Calculated properties

Crystal, Symmetry, System, Functional, Remark, Result
α-Al2O3, R-3c, "As on O's site, in its lowest form at each charge", HSE06 hybrid DFT, not checked against measurements, "E_f(strained) − E_f(unstrained) for q = +1 at EF = E_VBM, hydrostatic ΔV/V0 = -1.5% 471 meV; E_f(strained) − E_f(unstrained) for q = +1 at EF = E_VBM, hydrostatic ΔV/V0 = +1.5% -465 meV; change in defect formation energy at -2% biaxial strain in the (001) plane for charge state +1, with the Fermi level at the VBM 1231 meV; change in defect formation energy at +2% biaxial strain in the (001) plane for charge state +1, with the Fermi level at the VBM -995 meV; formation energy at -1% strain under [100] uniaxial stress relative to the unstrained crystal, charge state +1, energetically most favourable orientation, Fermi level at the valence band maximum 125 meV; formation energy at +1% strain under [100] uniaxial stress relative to the unstrained crystal, charge state +1, energetically most favourable orientation, Fermi level at the valence band maximum -222 meV"
AlAs, -, "cobalt at the aluminum position, most stable configuration of each charge state", HSE06 hybrid DFT, not checked against measurements, "E_f(strained) − E_f(unstrained) for q = -1 at EF = E_VBM, hydrostatic ΔV/V0 = -1.5% -2 meV; E_f(strained) − E_f(unstrained) for q = -1 at EF = E_VBM, hydrostatic ΔV/V0 = +1.5% 0 meV; ΔEf at -2% biaxial strain in the (001) plane, lowest-energy defect orientation, q = -1, EF = E_VBM -85 meV; ΔEf at +2% biaxial strain in the (001) plane, lowest-energy defect orientation, q = -1, EF = E_VBM -132 meV; formation energy at -1% strain under [110] uniaxial stress relative to the unstrained crystal, charge state -1, energetically most favourable orientation, Fermi level at the valence band maximum -63 meV; formation energy at +1% strain under [110] uniaxial stress relative to the unstrained crystal, charge state -1, energetically most favourable orientation, Fermi level at the valence band maximum -32 meV"
MgO, -, "oxygen self-interstitial, most stable configuration of each charge state", HSE06 hybrid DFT, not checked against measurements, "E_f(strained) − E_f(unstrained) for q = -2 at EF = E_VBM, hydrostatic ΔV/V0 = -1.5% 454 meV; E_f(strained) − E_f(unstrained) for q = -2 at EF = E_VBM, hydrostatic ΔV/V0 = +1.5% -444 meV; ΔEf at -2% biaxial strain in the (001) plane, lowest-energy defect orientation, q = -2, EF = E_VBM 355 meV; ΔEf at +2% biaxial strain in the (001) plane, lowest-energy defect orientation, q = -2, EF = E_VBM -1131 meV; formation energy at -1% strain under [110] uniaxial stress relative to the unstrained crystal, charge state -2, energetically most favourable orientation, Fermi level at the valence band maximum 97 meV; formation energy at +1% strain under [110] uniaxial stress relative to the unstrained crystal, charge state -2, energetically most favourable orientation, Fermi level at the valence band maximum -309 meV"
beta-Ga₂O₃, #12, "fluorine at the oxygen position complexed with interstitial hydrogen, most stable configuration of each charge state", HSE06 hybrid DFT, the pair may not be bound; not checked against measurements, "E_f(strained) − E_f(unstrained) for q = +2 at EF = E_VBM, hydrostatic ΔV/V0 = -1.5% 75 meV; E_f(strained) − E_f(unstrained) for q = +2 at EF = E_VBM, hydrostatic ΔV/V0 = +1.5% -78 meV; change in defect formation energy at -2% biaxial strain in the (001) plane for charge state +2, with the Fermi level at the VBM 153 meV; change in defect formation energy at +2% biaxial strain in the (001) plane for charge state +2, with the Fermi level at the VBM 49 meV; ΔE^f (q = +2, EF = Ev, σ ∥ [100], ε = -1%) 0 meV; ΔE^f (q = +2, EF = Ev, σ ∥ [100], ε = +1%) 4 meV"
low quartz (SiO₂), -, "interstitial copper, most stable configuration of each charge state", HSE06 hybrid DFT, a doubtful state; not checked against measurements, "E_f(strained) − E_f(unstrained) for q = -1 at EF = E_VBM, hydrostatic ΔV/V0 = -1.5% 127 meV; E_f(strained) − E_f(unstrained) for q = -1 at EF = E_VBM, hydrostatic ΔV/V0 = +1.5% -128 meV; change in defect formation energy at -2% biaxial strain in the (001) plane for charge state -1, with the Fermi level at the VBM 460 meV; formation energy at -1% strain under [100] uniaxial stress relative to the unstrained crystal, charge state -1, energetically most favourable orientation, Fermi level at the valence band maximum 114 meV; formation energy at +1% strain under [100] uniaxial stress relative to the unstrained crystal, charge state -1, energetically most favourable orientation, Fermi level at the valence band maximum -134 meV"
4H-SiC, P63mc, "F on C's site next to a vacancy of C, in its lowest form at each charge", HSE06 hybrid DFT, a charge isn't stable at this strain; not checked against measurements, "change in defect formation energy at -1.5% volumetric strain under hydrostatic deformation, charge state 0 78 meV; change in defect formation energy at -2% biaxial strain in the (001) plane for charge state 0 -1 meV; ΔE_form (-1% strain, uniaxial stress ∥ [100], q = 0, most stable orientation) -70 meV"
CuAu-I ordered In₀.₅Ga₀.₅As, -, "interstitial hydrogen, ordered alloy, lowest-energy configuration for each charge state", HSE06 hybrid DFT, not checked against measurements, "E_f(strained) − E_f(unstrained) for q = +1 at EF = E_VBM, hydrostatic ΔV/V0 = -1.5% 91 meV; E_f(strained) − E_f(unstrained) for q = +1 at EF = E_VBM, hydrostatic ΔV/V0 = +1.5% -88 meV; change in defect formation energy at -2% biaxial strain in the (001) plane for charge state +1, with the Fermi level at the VBM 219 meV; change in defect formation energy at +2% biaxial strain in the (001) plane for charge state +1, with the Fermi level at the VBM -183 meV; strain-induced shift in formation energy for the lowest-energy defect orientation, uniaxial stress along tetragonal [100], -1% strain, q = +1, EF = E_VBM 72 meV; strain-induced shift in formation energy for the lowest-energy defect orientation, uniaxial stress along tetragonal [100], +1% strain, q = +1, EF = E_VBM -40 meV"
GaN, -, "nitrogen self-interstitial, most stable configuration of each charge state", HSE06 hybrid DFT, not checked against measurements, "change in defect formation energy at -1.5% volumetric strain under hydrostatic deformation, charge state 0 228 meV; change in defect formation energy at +1.5% volumetric strain under hydrostatic deformation, charge state 0 -221 meV; change in defect formation energy at -2% biaxial strain in the (001) plane for charge state 0 552 meV; change in defect formation energy at +2% biaxial strain in the (001) plane for charge state 0 -566 meV; ΔE_form (-1% strain, uniaxial stress ∥ [100], q = 0, most stable orientation) 31 meV; ΔE_form (+1% strain, uniaxial stress ∥ [100], q = 0, most stable orientation) -136 meV"